First-principles data

MS1 run on TaIrCoAl (space group R3m) (remark: doubtful: it includes the strain energy of another functional's geometry) finished: formation energy per atom = -0.77 eV atom⁻¹
DFT-r2SCAN run on IrPdMg2 (space group Fm-3m, cubic) finished: formation energy per atom = -0.52 eV atom⁻¹